Calculated properties

the reactant complex of the gas-phase ligand exchange Ru(acac)2(CO)2 + Al(CH3)2Cl → Ru(acac)Cl(CO)2 + Al(acac)(CH3)2, singlet; acac: acetylacetonate by ωB97X-D3(BJ) -> Ru-O bond length (bond that breaks during the reaction) 2.07 Å, bond order (Mayer) of the Ru–O bond broken on going from reactants to products 0.69, Al-Cl bond length (bond that breaks during the reaction) 2.18 Å, bond order (Mayer) of the Al–Cl bond broken on going from reactants to products 0.96, Ru–Cl distance (bond formed in the reaction) 4.65 Å, Mayer bond order of the Ru–Cl bond formed in the reaction 0.00